{"compound": "rhombohedral Ba2PtSe", "space_group": "R-3m", "method": "r²SCAN", "density [g cm⁻³]": 6.55, "energy relative to competing phases [meV per atom]": 84, "cohesive energy [eV atom⁻¹]": 4.63}